First-principles data

| crystal | space group | case | theory | result |
|---|---|---|---|---|
| Sn4Si4C5Ge3 | P1 | - | v2-sregTM | density of electronic states g(E) within roughly 0.4 eV on either side of the Fermi level 0.099 states/eV per atom |
| tetragonal Fe2Pt9V | P4/mmm | - | r²SCAN | density of electronic states g(E) within roughly 0.4 eV on either side of the Fermi level 0.785 states/eV per atom; electron spin polarization in an energy window around E_F -5.79 %; maximum site-projected spin moment 3.635 μB |
| TiNb5C2N4 | P1 | - | r2SCAN+D3(BJ)-ATM | density of electronic states g(E) within roughly 0.4 eV on either side of the Fermi level 0.379 states/eV per atom |
| YPt3P | I4mm | neutral Pt vacancy (12-fold site), 25-atom cell | PBEsol | density of electronic states g(E) within roughly 0.4 eV on either side of the Fermi level 0.465 states/eV per atom |